First-principles data

We ran HSE06 hybrid DFT on Sc substituting for Pa in Pa (space group I4/mmm) (1 in 32) (remark: doubtful: it includes the strain energy of another functional's geometry) and found that its substitution energy E_sub is 0.59 eV.

When the Pt_Y^{0} defect in tetragonal Y2Pt9Ag (space group P4/mmm, no. 123) (24-atom supercell, elemental reference states) is calculated with HSE06 hybrid DFT (remark: doubtful: it includes the strain energy of another functional's geometry), the defect formation enthalpy ΔHf is 4.86 eV.

We ran HSE06+D3(BJ) on the Sb_Zn defect (next to 2 Br and 2 Cl) in orthorhombic ordered ZnCl1.5Br0.5 (space group Pmm2, no. 25) (substitution level 1/8) and found that its computed max. energy gap near EF is 2.014 eV, its computed HOMO-LUMO gap is 2.014 eV, its total spin magnetic moment of the cell is 1 μB and its maximum spin magnetic moment on a single atom is 0.416 μB.

When the (110) surface of Ni3Cu7 (space group C2/m) (10.2 Å film) is calculated with DFT-LDA, the D(E) averaged from about 0.2 eV below to about 0.2 eV above EF is 0.752 states/eV per atom.

We ran r2SCAN+SOC on a (001)-oriented orthorhombic Ta8Pt surface (space group Fmmm, no. 69) (20.5 Å thin film) and found that its electron work function is 4.80 eV.

When the Nb_V defect in rhombohedral VMo4 (space group R-3m, no. 166) (substitution level 1/7) is calculated with HSE06 hybrid DFT, the D(E) averaged from about 0.4 eV below to about 0.4 eV above EF is 0.407 states/eV per atom.

When a (11-20)-oriented trigonal Th2N2Se surface (space group P-3m1, no. 164) (6.0 Å thin film) is calculated with HISS, the computed lowest direct bandgap is 2.579 eV.

When a (110)-oriented perite PbBiO2Cl surface (5.1 Å thin film) is calculated with DFT (PBEsol), the ionization potential is 5.43 eV.

When a neutral S-on-Se antisite (site 2 of 2) in In3Se2S (space group C2/m) (36-atom cell, from the pure elements) is calculated with MACE-MPA-0+D3(BJ) (machine-learned potential), the defect formation enthalpy ΔHf is -0.18 eV.

When the (110) surface of IrCo2Ga (space group F-43m) (6.2 Å film) is calculated with MACE-MPA-0 (machine-learned potential), the specific surface energy is 1.76 J m-2.

When a two-dimensional structure of monoclinic CuSO4 (copper(II) sulfate) (space group P2_1/m, no. 11) (layer number N = 1) is calculated with r2SCAN+D3(BJ) (remark: not the ground state; doubtful), the hole effective mass mh* harmonically averaged over directions is 3.421 m₀.

When the (11-20) surface of Cd2ZnSe3 (space group P3m1) (10.5 Å film) is calculated with DFT (PBEsol), the specific surface energy is 0.32 J m-2.

We ran HSE06 hybrid DFT on trigonal KGeVCl6 (space group P312, no. 149) (remark: doubtful) and found that its computed max. energy gap near EF is 1.609 eV.

When Bi substituting for Cu in chalcopyrite CuInS2 (space group I-42d) (1 in 8) is calculated with PET-OMAD-S (machine-learned potential), the substitution energy E_sub is 2.12 eV.

We ran r2SCAN meta-GGA on a neutral O vacancy (6-fold site) in SrTcO3 (space group Imma) (30-atom cell) and found that its D(E) averaged from about 0.4 eV below to about 0.4 eV above EF is 0.535 states/eV per atom.

When the V_Pt^{0} defect (next to 6 Se) in rhombohedral Pt3Se4 (space group R-3m, no. 166) (in the selenium-rich limit, using a cell of 28 atoms) is calculated with r2SCAN+rVV10, the defect formation enthalpy ΔHf is 2.68 eV.

We ran r2SCAN meta-GGA on a (001)-oriented slab of Cu2Al (thickness of about 11 Å, with substitution of the outermost Al by Ag) and found that its D(E) averaged from about 0.2 eV below to about 0.2 eV above EF is 0.312 states/eV per atom.

When the (100) surface of BaCaLa (space group P4/nmm) (9.8 Å film) is calculated with HSE06 hybrid DFT, the computed bandgap energy is 0.00 eV.

We ran rVV10 on TaSnSe2 (space group P-6m2) (remark: doubtful: it includes the strain energy of another functional's geometry) and found that its formation enthalpy is -0.55 eV per atom.

When a (010)-oriented monoclinic Sr2Bi2O2Te3 surface (space group C2/m, no. 12) (4.2 Å thin film) is calculated with r2SCAN meta-GGA, the mean nearest-neighbour distance is 2.414 angstrom, the slab thickness between the outermost nuclei is 2.362 angstrom and the minimum atomic pair distance r_min is 2.091 angstrom.

We ran r2SCAN+rVV10 on trigonal Co4Pd3 (space group P3m1, no. 156) and found that its D(E) averaged from about 0.4 eV below to about 0.4 eV above EF is 0.857 states/eV per atom, its spin polarization near EF is -67.43 % and its maximum spin magnetic moment on a single atom is 2.188 μB.

We ran DFT (PBEsol) on a (10-10)-oriented rhombohedral MgPb3S2Se2 surface (space group R-3m, no. 166) (4.7 Å thin film) and found that its specific surface energy is 0.29 J m-2.

We ran PET-OMAD-S (machine-learned potential) on the (101) surface of MgHf2Ir3 (space group P4/mmm) (12.0 Å film) and found that its specific surface energy is 2.42 J m-2.

We ran r2SCAN meta-GGA on the (001) surface of ScNbB3 (space group Cmcm) (10.9 Å film) and found that its D(E) averaged from about 0.2 eV below to about 0.2 eV above EF is 0.372 states/eV per atom.